DFT results

amorphous InGaZnO4 of low density (4.75 g/cm³), O atom (bonded to 2 Ga and 1 Zn; 3.94 Å from the defect) at an O vacancy (charge +2; the missing O was bonded to 1 In, 1 Ga and 1 Zn; nearest metals Zn at 1.9 Å, In at 2.2 Å, Ga at 2.5 Å, Ga at 3.2 Å and Ga at 3.3 Å)
functional: r²SCAN
remark: such values missed their lab check; a learned potential made the glass
¹⁷O quadrupole coupling C_Q (eQV_zz/h): 4.17 MHz
asymmetry parameter of the nuclear quadrupole interaction: 0.65